Simulation summary

* (101) surface of α-cristobalite SiO2 with 4.9 Q³ silanols/nm², band of the bend of OH bonded to Si (mixed with the Si-O stretch of OH bonded to Si; motion of the slab's own bonds; the higher in wavenumber of 2 such; 2 modes per cell) at the reacting site before the step Al-O-H* + HfCl4 → Al-O-HfCl3* + HCl (earlier: AlMe3 monomer binds at O-H and loses Me as CH4, then H2O replaces the grafted group's Me with OH, releasing CH4 (twice)), simulation cell of 1.6 nm²: rev-vdW-DF2 (remark: not checked against measurements) IR band intensity per simulation cell (electric field along the surface normal) 10 km/mol